DFT results

We ran DFT-r2SCAN on Ni in fcc Rh (at the Σ3 (112)[1-10] STGB) (substitutional solute on the Rh site, 2.83 atoms nm⁻²) (remark: the functionals differ on the solute's moment) and found that its magnetic moment of the Ni solute is 0.80 μB.